Simulation summary

* F on O's site in amorphous In-Zn oxide (In:Zn = 1:3), at an O site originally bonded to Zn at 1.95 Å, Zn at 1.98 Å, Zn at 2.01 Å, In at 2.22 Å: DD-PBE0 (remark: a learned potential made the glass; not checked against measurements; one site in one model) energy change on filling the oxygen vacancy from ½F2 (charge 0 before and +1 after, Fermi level at the conduction band edge, negative if favourable) -4.14 eV, energy change on filling the oxygen vacancy from ½F2 (charge +2 before and +1 after, Fermi level at the conduction band edge, negative if favourable) -5.71 eV
* substitutional N on the O site in amorphous Ga-Zn-O (Ga:Zn = 5:1), at an O site originally bonded to Ga at 1.81 Å, Ga at 1.84 Å, Zn at 2.08 Å: HSE06 (relaxed in HSE06) (remark: a learned potential made the glass; not checked against measurements, and a related check on crystals missed; one site in one model) energy change on filling the oxygen vacancy from ½N2 (charge 0 before and -1 after, Fermi level at the conduction band edge, negative if favourable) -0.33 eV, energy change on filling the oxygen vacancy from ½N2 (charge +2 before and -1 after, Fermi level at the conduction band edge, negative if favourable) -1.75 eV
* F_O in amorphous In-Ga-Zn-O (In:Ga:Zn = 5:1:6), at an O site originally bonded to Ga at 1.90 Å, Zn at 1.97 Å, In at 2.11 Å, Zn at 2.12 Å: DFT-r2SCAN (remark: a learned potential made the glass; not checked against measurements; one site in one model) energy change on filling the oxygen vacancy from ½F2 (charge 0 before and +1 after, Fermi level at the conduction band edge, negative if favourable) -5.03 eV, energy change on filling the oxygen vacancy from ½F2 (charge +2 before and +1 after, Fermi level at the conduction band edge, negative if favourable) -4.17 eV
* F_O in amorphous In-Ga-Zn-O (In:Ga:Zn = 1:3:6), at an O site originally bonded to Ga at 1.82 Å, Zn at 1.87 Å, Zn at 1.94 Å: HSE06 (relaxed in HSE06) (remark: a learned potential made the glass; not checked against measurements; one site in one model) energy change on filling the oxygen vacancy from ½F2 (charge 0 before and +1 after, Fermi level at the conduction band edge, negative if favourable) -3.50 eV, energy change on filling the oxygen vacancy from ½F2 (charge +2 before and +1 after, Fermi level at the conduction band edge, negative if favourable) -4.77 eV
* N_O in amorphous In-Ga-Zn-O (In:Ga:Zn = 4:1:1), at an O site originally bonded to Ga at 1.82 Å, In at 2.11 Å, In at 2.17 Å: HSE06 (relaxed in HSE06) (remark: a learned potential made the glass; not checked against measurements, and a related check on crystals missed; one site in one model) energy change on filling the oxygen vacancy from ½N2 (charge 0 before and -1 after, Fermi level at the conduction band edge, negative if favourable) 0.93 eV, energy change on filling the oxygen vacancy from ½N2 (charge +2 before and -1 after, Fermi level at the conduction band edge, negative if favourable) 1.69 eV
* Cl on O's site in amorphous InGaZnO4 of low density (4.75 g/cm³), at an O site originally bonded to Ga at 1.82 Å, In at 2.06 Å, In at 2.11 Å: DFT-r2SCAN (remark: a learned potential made the glass; not checked against measurements; one site in one model; a lower form of another sort isn't counted) energy change on filling the oxygen vacancy from ½Cl2 (charge 0 before and +1 after, Fermi level at the conduction band edge, negative if favourable) -1.52 eV, energy change on filling the oxygen vacancy from ½Cl2 (charge +2 before and +1 after, Fermi level at the conduction band edge, negative if favourable) -1.72 eV
* F_O in amorphous In-Ga-Zn-O (In:Ga:Zn = 1:3:2), at an O site originally bonded to Ga at 1.87 Å, In at 2.07 Å, In at 2.07 Å: HSE06 (relaxed in HSE06) (remark: a learned potential made the glass; not checked against measurements; one site in one model) energy change on filling the oxygen vacancy from ½F2 (charge 0 before and +1 after, Fermi level at the conduction band edge, negative if favourable) -3.62 eV, energy change on filling the oxygen vacancy from ½F2 (charge +2 before and +1 after, Fermi level at the conduction band edge, negative if favourable) -5.24 eV
* F on O's site in amorphous In-Ga-Zn oxide (In:Ga:Zn = 2:3:1), at an O site originally bonded to Ga at 1.86 Å, Ga at 1.87 Å, In at 2.30 Å: DD-PBE0 (remark: a learned potential made the glass; not checked against measurements; one site in one model) energy change on filling the oxygen vacancy from ½F2 (charge 0 before and +1 after, Fermi level at the conduction band edge, negative if favourable) -4.10 eV, energy change on filling the oxygen vacancy from ½F2 (charge +2 before and +1 after, Fermi level at the conduction band edge, negative if favourable) -5.14 eV
* Cl on O's site in amorphous In-Ga-Zn oxide (In:Ga:Zn = 1:1:2), at an O site originally bonded to Zn at 1.98 Å, In at 2.11 Å, Zn at 2.13 Å, In at 2.21 Å: DFT-r2SCAN (remark: a learned potential made the glass; not checked against measurements; one site in one model) energy change on filling the oxygen vacancy from ½Cl2 (charge 0 before and +1 after, Fermi level at the conduction band edge, negative if favourable) -2.06 eV, energy change on filling the oxygen vacancy from ½Cl2 (charge +2 before and +1 after, Fermi level at the conduction band edge, negative if favourable) -2.37 eV
* substitutional N on the O site in amorphous Ga-Zn-O (Ga:Zn = 1:5), mean over sites: DD-PBE0 (remark: a learned potential made the glass; not checked against measurements, and a related check on crystals missed) energy change on filling the oxygen vacancy from ½N2 (charge 0 before and -1 after, Fermi level at the conduction band edge, negative if favourable) -0.25 eV, energy change on filling the oxygen vacancy from ½N2 (charge +2 before and -1 after, Fermi level at the conduction band edge, negative if favourable) -2.04 eV
* substitutional Cl on the O site in amorphous In-Ga-O (In:Ga = 1:1), at an O site originally bonded to Ga at 1.83 Å, In at 2.11 Å, In at 2.16 Å: DFT-HSE06 (remark: a learned potential made the glass; not checked against measurements; one site in one model) energy change on filling the oxygen vacancy from ½Cl2 (charge 0 before and +1 after, Fermi level at the conduction band edge, negative if favourable) -1.94 eV, energy change on filling the oxygen vacancy from ½Cl2 (charge +2 before and +1 after, Fermi level at the conduction band edge, negative if favourable) -2.74 eV
* substitutional Cl on the O site in amorphous In-Zn-O (In:Zn = 1:2), at an O site originally bonded to Zn at 1.95 Å, Zn at 2.03 Å, In at 2.12 Å, In at 2.51 Å: DFT-r2SCAN (remark: a learned potential made the glass; not checked against measurements; one site in one model) energy change on filling the oxygen vacancy from ½Cl2 (charge 0 before and +1 after, Fermi level at the conduction band edge, negative if favourable) -2.89 eV, energy change on filling the oxygen vacancy from ½Cl2 (charge +2 before and +1 after, Fermi level at the conduction band edge, negative if favourable) -2.06 eV
* F_O in amorphous In-Ga-Zn-O (In:Ga:Zn = 3:1:1), at an O site originally bonded to Ga at 1.83 Å, In at 2.07 Å, In at 2.20 Å: HSE06 (relaxed in HSE06) (remark: a learned potential made the glass; not checked against measurements; one site in one model) energy change on filling the oxygen vacancy from ½F2 (charge 0 before and +1 after, Fermi level at the conduction band edge, negative if favourable) -3.87 eV, energy change on filling the oxygen vacancy from ½F2 (charge +2 before and +1 after, Fermi level at the conduction band edge, negative if favourable) -4.05 eV
* F_O in amorphous In-Ga-Zn-O (In:Ga:Zn = 1:2:1), at an O site originally bonded to Ga at 1.84 Å, Zn at 1.92 Å, In at 2.10 Å: DD-PBE0 (remark: a learned potential made the glass; not checked against measurements; one site in one model) energy change on filling the oxygen vacancy from ½F2 (charge 0 before and +1 after, Fermi level at the conduction band edge, negative if favourable) -4.06 eV, energy change on filling the oxygen vacancy from ½F2 (charge +2 before and +1 after, Fermi level at the conduction band edge, negative if favourable) -4.96 eV
* Cl_O in amorphous In-Ga-Zn-O (In:Ga:Zn = 4:2:3), at an O site originally bonded to Ga at 1.89 Å, Ga at 1.92 Å, In at 2.29 Å, In at 2.30 Å: HSE06 (relaxed in HSE06) (remark: a learned potential made the glass; not checked against measurements; one site in one model) energy change on filling the oxygen vacancy from ½Cl2 (charge 0 before and +1 after, Fermi level at the conduction band edge, negative if favourable) -1.60 eV, energy change on filling the oxygen vacancy from ½Cl2 (charge +2 before and +1 after, Fermi level at the conduction band edge, negative if favourable) -0.74 eV
* N_O in amorphous In-Ga-Zn-O (In:Ga:Zn = 2:1:3), at an O site originally bonded to Zn at 1.85 Å, Zn at 2.10 Å, In at 2.15 Å: HSE06 (relaxed in HSE06) (remark: a learned potential made the glass; not checked against measurements, and a related check on crystals missed; one site in one model) energy change on filling the oxygen vacancy from ½N2 (charge 0 before and -1 after, Fermi level at the conduction band edge, negative if favourable) 1.29 eV, energy change on filling the oxygen vacancy from ½N2 (charge +2 before and -1 after, Fermi level at the conduction band edge, negative if favourable) 1.40 eV
* substitutional N on the O site in amorphous In-Ga-O (In:Ga = 1:2), at an O site originally bonded to Ga at 1.85 Å, In at 2.12 Å, In at 2.19 Å, Ga at 2.21 Å: HSE06 (relaxed in HSE06) (remark: a learned potential made the glass; not checked against measurements, and a related check on crystals missed; one site in one model) energy change on filling the oxygen vacancy from ½N2 (charge 0 before and -1 after, Fermi level at the conduction band edge, negative if favourable) -0.97 eV, energy change on filling the oxygen vacancy from ½N2 (charge +2 before and -1 after, Fermi level at the conduction band edge, negative if favourable) -1.89 eV
* Cl_O in amorphous In-Ga-Zn-O (In:Ga:Zn = 3:2:1), at an O site originally bonded to Zn at 2.01 Å, In at 2.04 Å, In at 2.10 Å: HISS (remark: a learned potential made the glass; not checked against measurements; one site in one model) energy change on filling the oxygen vacancy from ½Cl2 (charge 0 before and +1 after, Fermi level at the conduction band edge, negative if favourable) -1.63 eV, energy change on filling the oxygen vacancy from ½Cl2 (charge +2 before and +1 after, Fermi level at the conduction band edge, negative if favourable) -2.08 eV
* N_O in amorphous In-Ga-Zn-O (In:Ga:Zn = 3:1:2), mean over sites: DFT-HSE06 (remark: a learned potential made the glass; not checked against measurements, and a related check on crystals missed; the sites that gave a value needn't be typical) energy change on filling the oxygen vacancy from ½N2 (charge 0 before and -1 after, Fermi level at the conduction band edge, negative if favourable) 1.06 eV, energy change on filling the oxygen vacancy from ½N2 (charge +2 before and -1 after, Fermi level at the conduction band edge, negative if favourable) 1.09 eV
* substitutional N on the O site in amorphous In-Ga-O (In:Ga = 3:1), at an O site originally bonded to In at 2.14 Å, In at 2.19 Å, In at 2.28 Å: HISS (remark: a learned potential made the glass; not checked against measurements, and a related check on crystals missed; one site in one model) energy change on filling the oxygen vacancy from ½N2 (charge 0 before and -1 after, Fermi level at the conduction band edge, negative if favourable) 0.41 eV, energy change on filling the oxygen vacancy from ½N2 (charge +2 before and -1 after, Fermi level at the conduction band edge, negative if favourable) 0.10 eV
* F_O in amorphous In-Ga-Zn-O (In:Ga:Zn = 1:4:1), at an O site originally bonded to Ga at 1.81 Å, Ga at 1.87 Å, Zn at 1.94 Å: DD-PBE0 (remark: a learned potential made the glass; not checked against measurements; one site in one model) energy change on filling the oxygen vacancy from ½F2 (charge 0 before and +1 after, Fermi level at the conduction band edge, negative if favourable) -3.37 eV, energy change on filling the oxygen vacancy from ½F2 (charge +2 before and +1 after, Fermi level at the conduction band edge, negative if favourable) -4.83 eV
* F on O's site in amorphous In2O3, at an O site originally bonded to In at 2.10 Å, In at 2.18 Å, In at 2.21 Å, In at 2.22 Å: DD-PBE0 (remark: a learned potential made the glass; not checked against measurements; one site in one model) energy change on filling the oxygen vacancy from ½F2 (charge +2 before and +1 after, Fermi level at the conduction band edge, negative if favourable) -3.39 eV
* F_O in amorphous In-Ga-Zn-O (In:Ga:Zn = 10:1:1), at an O site originally bonded to Zn at 2.03 Å, In at 2.13 Å, In at 2.16 Å, In at 2.37 Å: DFT-HSE06 (remark: a learned potential made the glass; not checked against measurements; one site in one model) energy change on filling the oxygen vacancy from ½F2 (charge 0 before and +1 after, Fermi level at the conduction band edge, negative if favourable) -4.25 eV, energy change on filling the oxygen vacancy from ½F2 (charge +2 before and +1 after, Fermi level at the conduction band edge, negative if favourable) -3.73 eV
* substitutional F on the O site in amorphous In-Zn-O (In:Zn = 5:1), at an O site originally bonded to Zn at 2.07 Å, In at 2.16 Å, In at 2.19 Å, In at 2.33 Å: DD-PBE0 (remark: a learned potential made the glass; not checked against measurements; one site in one model) energy change on filling the oxygen vacancy from ½F2 (charge 0 before and +1 after, Fermi level at the conduction band edge, negative if favourable) -4.81 eV, energy change on filling the oxygen vacancy from ½F2 (charge +2 before and +1 after, Fermi level at the conduction band edge, negative if favourable) -3.61 eV